Computed values

the gas-phase abstraction Cu(P(CH3)3)(acac) + O → Cu(P(CH2)(CH3)2)(acac) + OH, acac: acetylacetonate
functional: ωB97X-D3(BJ)
Hirshfeld charge on the Cu in the first product: 0.46 e
O-H distance (new bond in the second product): 0.98 Å
O-H Mayer bond order (new bond in the second product): 0.99
Hirshfeld charge on the O in the second product: -0.17 e